Calculated properties

Task: estimate the optB88-vdW on rev-vdW-DF2 geometries result for an ordered monolayer of the phosphonic acid C18H39O3P (R-PO(OH)2 → RPO3* + H2, R = octadecyl) on bare (0001)-oriented cobalt surface (1-molecule cell, 3.81 molecules/nm²) (remark: not checked against measurements).
Answer: reaction energy per molecule (from the uncoated surface and the gas, negative if favourable) -3.04 eV

Q: What does r²SCAN molecular dynamics give for a knocked-on nitrogen atom in disilicon dinitride oxide (sinoite-type, a > b > c, coordinated by 3 Si, 200-atom cell, T = 0 K, initial velocity along [0.24 -0.08 -1], 35° from a bond vector toward a neighbor, aimed to miss the Si atom 1.4 Å ahead by 1.0 Å, one run at a recoil energy of 20.6 eV)?
A: The potential energy over the perfect crystal's (at 26.07 fs) is 14.13 eV, the potential energy over the perfect crystal's (at 40.03 fs) is 16.06 eV, the potential energy over the perfect crystal's (at 60.18 fs) is 16.96 eV, the potential energy over the perfect crystal's (at 88.25 fs) is 16.17 eV, the potential energy over the perfect crystal's (at 130.13 fs) is 14.66 eV and the potential energy over the perfect crystal's (at 194.57 fs) is 13.55 eV.

Task: estimate the DFT (r2SCAN) result for the Re interstitial in tungsten disilicide (I4/mmm).
Answer: magnetic moment of Re 0 μB, relaxation volume 27.5 Å³, shortest Re-Si distance 2.30 Å and shortest Re-W distance 2.53 Å

Q: What does PBEsol ΔSCF on r²SCAN+rVV10 geometries give for a Ru atom (in a molecule with no bond to the surface; bonded to 7 C) of intact adsorbed tricarbonyl(2,3-dimethylbutadiene)ruthenium on Al2O3 (amorphous, 7.2 surface OH per nm²) (θ = 0.90 nm⁻²) (remark: not checked against measurements; one small patch, and a learned potential made the glass; the surface is metastable, as it has a lower form; less sure for a transition metal in a compound)?
A: The core-level Ru 3d5/2 binding-energy shift (relative to Ru bonded to 7 C in gaseous Ru(dmbd)(CO)3) is -0.29 eV.

Task: estimate the ωB97M-V/SMD//B3LYP-D4 result for Si–O bond cleavage in Si(OSiH3)F2-OSiH3 (a cluster model of SiO2) by OH⁻ in aqueous solution (1 further explicit water, etchant at 1 mol/L, associative path) (remark: this method missed its lab check; with so few waters the barrier may be far off).
Answer: gas-phase electronic part of the Gibbs energy barrier at 25 °C 40.6 kJ/mol, continuum solvation part of the Gibbs energy barrier at 25 °C 25.2 kJ/mol, zero-point part of the Gibbs energy barrier at 25 °C -2.8 kJ/mol, thermal enthalpy part of the Gibbs energy barrier at 25 °C -1.9 kJ/mol and entropic (-TΔS) part of the Gibbs energy barrier at 25 °C 4.0 kJ/mol

Q: What does DFT (PBEsol) give for ZrO2, polar orthorhombic phase (Pca21) (biaxial strain 0% in the (101) film plane, domain-wall-free polarization switching through the t-phase) (remark: not checked against measurements)?
A: The switching barrier is 42.7 meV per formula unit and the spontaneous polarization (half the charge switched along c) is 54.5 μC/cm².

Q: What does DFT (r2SCAN) give for a Zn atom (bonded to 3 O; to 4 O without the defect; 1.92 Å from the defect) at an O vacancy (charge 0; the missing O was bonded to 1 Ga and 2 Zn; nearest metals Zn at 1.5 Å, Ga at 1.7 Å, Zn at 1.9 Å, Ga at 3.2 Å and In at 3.6 Å) in amorphous phase of In-Ga-Zn-O with 1:4:1 cation stoichiometry (remark: not checked against measurements; a learned potential made the glass; includes a lasting rearrangement of the glass; with the core hole its sign may differ)?
A: The initial-state Zn 1s binding-energy shift (relative to its element's mean in the defect-free film) is 1.00 eV and the initial-state Zn 1s binding-energy shift (relative to the same atom without the defect) is 0.68 eV.

Q: What does LAK on r²SCAN geometries give for a Zn atom (bonded to 4 O; 3.14 Å from the defect) at an O vacancy holding two H (charge +2; as one H on metal and a hydroxyl; the missing O was bonded to 1 In and 2 Zn; nearest metals Zn at 1.9 Å, Zn at 2.0 Å, In at 2.2 Å, Zn at 2.7 Å and Zn at 3.1 Å) in amorphous phase of In-Ga-Zn-O with 5:1:6 cation stoichiometry (remark: such values missed their lab check; a learned potential made the glass)?
A: The quadrupole coupling C_Q of ⁶⁷Zn is 29.8 MHz.

Q: What does a mean-field microkinetic model on r²SCAN+rVV10//rev-vdW-DF2 (worse than guessing on published processes) give for thermal ALD of Ni2Si on Ni-terminated δ-Ni2Si(100) (axes b < a < c) from Ni(PF3)4, then SiH3Cl (doses: 10 Pa for 2 s then 100 Pa for 10 s, with 5 s purges) (remark: this model missed its lab check; growth from the precursor alone may be false; saturation is unsure, as dense layers rebuild the surface; unlimited, CVD-like growth from an endless supply of gas, off the film's composition, with solid NiCl2 favoured; not yet steady)?
A: The net Ni growth per cycle (200 °C) is 2.7 atoms/nm² and the net Si growth per cycle (200 °C) is 0.00 atoms/nm².

Q: What does harmonic transition-state theory on rev-vdW-DF2 give for CH3C* dissociation into CH3* and C* on Ir(100) (remark: this method missed its lab check on barriers)?
A: The log10 of the forward rate constant in s⁻¹ (200 °C) is -2.2, the log10 of the forward rate constant in s⁻¹ (300 °C) is 0.4, the log10 of the forward rate constant in s⁻¹ (400 °C) is 2.3 and the log10 of the backward rate constant in s⁻¹ (300 °C, per site at unit coverages) is 3.6.

Task: estimate the ωB97X-D3(BJ) result for the reactant complex of the gas-phase addition MoOCl3 + N2H4 → Mo(NH2NH)(OH)Cl3 (doublet).
Answer: entropy at 298 K and 1 bar relative to the separated reactants -182.9 J/(mol K), total Hirshfeld charge on the first reactant's atoms -0.27 e and net spin population on the first reactant's atoms 0.99

Q: What does PBEsol (partly with r²SCAN force constants) + T-matrix and Boltzmann transport give for interstitial Au in zinc-blende InP (F-43m) (charge +1, no free-carrier scattering, 1e20 defects/cm³) (remark: the same calculation in r2SCAN missed its lab check on dopants that give free carriers; the defect's scattering is probably a little low; rough, as an atom is too loosely held to be harmonic)?
A: The mean phonon-defect scattering rate (0.5 THz) is 0.43 ns⁻¹, the mean phonon-defect scattering rate (1 THz) is 100 ns⁻¹, the mean phonon-defect scattering rate (1.5 THz) is 85 ns⁻¹, the mean phonon-defect scattering rate (2 THz) is 82 ns⁻¹ and the mean phonon-defect scattering rate (3 THz) is 39 ns⁻¹.

Task: estimate the optB86b-vdW on r²SCAN geometries result for Hf migration by the vacancy mechanism in RuAl (Pm-3m) (starting from Hf on Ru's site and a vacancy of Ru, whose lowest pair has Hf moved to Al's site) (remark: not checked against measurements; an upper bound; activation energies built on it missed their lab check).
Answer: migration barrier (in all three dimensions) 2.56 eV and top of the highest hop in which the guest moves (above the lowest guest-vacancy pair) 1.73 eV

Task: estimate the DFT (r2SCAN) result for an O atom (bonded to 1 Ga and 2 Zn; 3.28 Å from the defect) at interstitial H (charge +1; as a hydroxyl; nearest metals Ga at 2.3 Å, Zn at 2.4 Å, Zn at 2.4 Å, Ga at 2.7 Å and Zn at 2.7 Å) in amorphous phase of In-Ga-Zn-O with 1:3:2 cation stoichiometry (remark: such values missed their lab check; a learned potential made the glass).
Answer: quadrupole coupling C_Q of ¹⁷O 5.45 MHz and field-gradient asymmetry η 0.43

Q: What does PW6B95-D3(BJ)//ωB97X-D3(BJ) give for the gas-phase silylation Ir(hfac)(CO)2 + SiH4 → Ir(SiH3)(CO)2 + Hhfac (Hhfac: hexafluoroacetylacetone (enol), hfac: hexafluoroacetylacetonate) (remark: not checked against measurements)?
A: The transition-state enthalpy at 298 K (relative to the separated reactants, singlet path, step 1 of 2) is 54.4 kJ/mol.

Task: estimate the LDA on r²SCAN+rVV10 geometries result for a free-standing Hf0.5Zr0.5O2 slab (parent phase: tetragonal P42/nmc, orientation: (101), cation layers: 5) (indexed using lattice parameters 3.6, 3.6 and 5.2 Å, alternating planes of hafnium and zirconium, uptake of 1 NH3 per 45 Å² cell on each face) (remark: not checked against measurements; the bare film is only metastable; it may have no barrier to the lower form; only metastable).
Answer: energy change from the bare film (per NH3 taken up, negative if favorable) -1.613 eV

Q: What does DFT (PBEsol) give for the band of the Al-O stretch of OH bonded to Al and In (mixed with the Al-O stretch of OH bonded to Al and Zn; one mode per cell) at the reacting site after the step O-AlCl2* + H2O → O-AlCl(OH)* + HCl (earlier: AlCl3 monomer binds at O-H and loses Cl as HCl) on a-InGaZnO4 terminated by OH at an areal density of 6.9 nm⁻² (cell area 1.2 nm²) (remark: not checked against measurements; one small patch, and a learned potential made the glass; the product may have lower forms)?
A: The infrared intensity (per cell, field normal to the surface) is 5.6 km/mol.

Task: estimate the DD-RSH-CAM result for Hf on Zn's site in MgZn3Se4 (P-43m) (an ordered alloy) (remark: spin-orbit coupling matters here, and is left out; less sure for a partly filled d or f shell).
Answer: transition level above valence band (+2/+1) 2.18 eV, transition level below conduction band (+2/+1) 1.19 eV, transition level above valence band (+1/0) 3.25 eV and transition level below conduction band (+1/0) 0.12 eV

Task: estimate the rev-vdW-DF2 result for the reaction SiI3N(CH3)2* → SiI2N(CH3)2* + I* on Sc/Si-terminated ScSi(010) (axes c < a < b) (remark: this method missed its lab check; it probably has a faster way to split; no saddle, as the path falls straight to the products; a reactant or product has no intact minimum).
Answer: energy of the proposed path's top relative to the gas-phase reactant -1.32 eV

Q: What does r²SCAN+rVV10 give for the etch step (*N)SiF3 + HF(g) → *NH + SiF4(g) (HF breaking the last Si-N back bond; once the site has reacted with 2 HF) on a-Si3N4 surface at coverages of 4.3 nm⁻² for NH2 and 4.3 nm⁻² for NH (Si site with initial Si-F bond lengths of 1.57, 1.58 and 1.59 Å and Si-N of 1.68 Å, cleavage of the 1.68 Å bond, 1.16 nm² surface cell) (remark: its edge-sharing tetrahedra may be unusually reactive; one patch of a glass that a learned potential made; one site of one small amorphous model; the reference surface relaxed to a lower form; the surface is metastable, as it has a lower form)?
A: The zero-point correction to the reaction energy (from the separated reactants to the separated products) is 0.09 eV.

Q: What does harmonic transition-state theory on RPBE//rev-vdW-DF2 give for CO dissociation (CO* → C* + O*) on Mo(110) with atomic iodine preadsorbed at 6.2 nm⁻² (surface cell area 1.12 nm²) (remark: the barrier may be too high, as the path starts above the reactants' lowest state; any barrier to entering the layer is left out)?
A: The log10 of the reaction probability per collision from the gas (300 °C, if the layer doesn't block it) is -7.9.

Task: estimate the PBEsol ΔSCF on r²SCAN+rVV10 geometries result for a Hf atom (bonded to 4 N) of intact adsorbed Hf(NEtMe)4 on bare W(110) (coverage 0.67 per nm²) (remark: not checked against measurements; less sure for a transition metal in a compound).
Answer: core-level Hf 4f7/2 binding-energy shift (relative to Hf bonded to 4 N in gaseous Hf(NEtMe)4, after adding the adsorbate-free surface's work function) 0.02 eV

Q: What does LAK on r²SCAN geometries give for an O atom (bonded to 3 Ga; 2.89 Å from the defect) at an O vacancy (charge 0; the missing O was bonded to 1 In and 2 Ga; nearest metals Ga at 1.4 Å, In at 2.0 Å, Ga at 2.7 Å, Ga at 2.9 Å and Ga at 3.3 Å) in non-crystalline In-Ga oxide of metal composition In:Ga = 1:5 (remark: such values missed their lab check; a learned potential made the glass)?
A: The quadrupole coupling C_Q of ¹⁷O is 5.11 MHz.

Task: estimate the DFT (r2SCAN) result for Zn at the Al position neighboring Ca at the Al position in aluminum nitride (lowest-energy configuration for each charge state) (remark: the spin is unsure; not checked against measurements).
Answer: relaxation volume (charge +1, Fermi level at the valence band top) 15.4 Å³, relaxation volume (charge +1, Fermi level at the conduction band bottom) 22.1 Å³, slope of the formation energy with tensile biaxial strain in the (001) plane (charge +1, Fermi level at the valence band top) -286 meV/%, slope of the formation energy with tensile strain under uniaxial stress along [100] (charge +1, Fermi level at the valence band top, minimum over orientations) -104 meV/% and slope of the formation energy with tensile strain under uniaxial stress along [100] (charge +1, Fermi level at the valence band top, maximum over orientations) -101 meV/%